Calculated properties

transition-state theory on ωB97M-V//r2SCAN+rVV10 run on amorphous SiO2 film surface with an areal OH density of 4.1/nm², reaction SiMe2(nBu)(NMe2) → SiC8H21N(H)* (in which the surface's O-H bond parts, with what it took from the surface in brackets; SiMe2(nBu)(NMe2) = butyl(dimethylamino)dimethylsilane), 1.45 nm² cell, gas at 10 Pa (remark: r2SCAN+rVV10 missed its lab check on sticking probabilities; one patch of a glass that a learned potential made; the product can fall back, so it assumes a further step that takes 1 s; the saddle may be that of another motion; the slab has a lower form) finished: lg(r_net / s⁻¹) per site, competing pathways excluded, T = 150 °C = 0.1, lg(r_net / s⁻¹) per site, competing pathways excluded, T = 250 °C = -3.1, lg(r_net / s⁻¹) per site, competing pathways excluded, T = 350 °C = -5.2, lg(r_net / s⁻¹) per site, competing pathways excluded, T = 450 °C = -6.7
optB88-vdW//r2SCAN+rVV10 run on clean (0001) facet of Ru, reaction Hf(NMe2)4 → Hf(NMe2)3* + NMe2* (Hf(NMe2)4 = tetrakis(dimethylamido)hafnium) at a full inhibitor layer of trimethylamine (bound by NMe3 → C3H8N* + ½ H2; 3.2 per nm²), less one molecule per cell,, 1.57 nm² cell (remark: not checked against measurements; from a constrained structure, not a true saddle; the inhibitors move aside, over an unknown barrier) finished: ETS − E(separated reactants) = -0.32 eV, activation barrier from the adsorbed state = 0.86 eV, ETS(inhibited) − ETS(uninhibited), each at its best site = 2.24 eV
r2SCAN+rVV10 on rev-vdW-DF2 geometries run on clean monoclinic HfO2(001), ordered monolayer of the amine C10H6F17N (R-NH2 → RNH2*, R = 1H,1H,2H,2H-perfluorodecyl), 1.9 molecules per nm², 1 per cell (remark: not checked against measurements) finished: average reaction energy per adsorbate (uncoated surface and gas as reference, negative = favourable) = -2.48 eV
rev-vdW-DF2//r2SCAN+rVV10 run on SiCl4 on an initially clean (100) surface of MgO, coverage 0.71 per nm², intact (remark: not checked against measurements; a bond of the surface opens) finished: binding energy to the surface (negative if bound) = -1.27 eV
r2SCAN on r2SCAN+rVV10 geometries run on free-standing (010) slab of polar orthorhombic (Pca21) Hf0.5Zr0.5O2 with 2 cation layers, polar axis c, Hf and Zr in alternate planes, bare (remark: not checked against measurements) finished: relative energy of the parent bulk polymorph, referenced to bulk monoclinic P21/c = 54.6 meV per cation
RPBE on rescaled PBEsol geometries run on NiAl (space group Pm-3m), step running parallel to [011] on Al-terminated (100) terraces, unreconstructed, one layer high, from the vicinal (3 -1 1) surface with terraces 6.1 Å wide, second lowest-energy edge termination in PBEsol at midway chemical potentials, whose least coordinated atom is Al with 6 neighbours, stoichiometric (remark: rough, as it depends on the slab's thickness; such dipoles came out smaller than the few measured ones) finished: step-edge dipole p_step per unit cell along the step (positive if the work function drops) = 0.009 D
vdW-DF2 run on SiH3(NEt2) adsorbed on TiN(111), with a full layer of NH in the places of the next N, coverage 1.08 per nm², intact (remark: not checked against measurements; an idealized termination) finished: binding energy to the surface (negative if bound) = -0.52 eV
LAK + Boltzmann transport with a constant mean free path run on Sr2Nb5O9 (space group P4/mmm), r2SCAN structure (remark: not checked against measurements) finished: [ρ(B) − ρ(0)]/ρ(0) (orbital, B ⊥ J, mean of three axes, Bλ = 100 T nm) = 0.79 %, [ρ(B) − ρ(0)]/ρ(0) (orbital, B ⊥ J, mean of three axes, Bλ = 1000 T nm) = 50 %, longitudinal orbital magnetoresistance Δρ/ρ at Bℓ = 100 T nm, averaged over three axes = 0.080 %, longitudinal orbital magnetoresistance Δρ/ρ at Bℓ = 1000 T nm, averaged over three axes = 0.64 %